Compound & Symmetry & Theory & net magnetic moment μ [Bohr magnetons per atom] \\
\hline
Co$_3$FePt & P2$_1$/m & EV93 & 1.67 \\